Task: estimate the PBE+D3(BJ) result for WVS3Se in P3m1 (ε_[11-20] = +3%, uniaxial).
Answer: D(E) averaged from about 0.2 eV below to about 0.2 eV above EF 0.244 states/eV per atom, spin polarisation near the Fermi level -36.95 %, largest local spin magnetic moment μ_spin 0.670 Bohr magnetons, energy difference ΔE with respect to the unstrained lattice 8.774 meV atom⁻¹ and tension-positive uniaxial stress 5.134 GPa

Task: estimate the LDA result for BaZrGe2 in Pmn2_1 (ε_[010] = -2%, uniaxial).
Answer: D(E) averaged from about 0.2 eV below to about 0.2 eV above EF 0.625 states/eV per atom, energy difference ΔE with respect to the unstrained lattice 3.098 meV atom⁻¹ and tension-positive uniaxial stress -2.005 GPa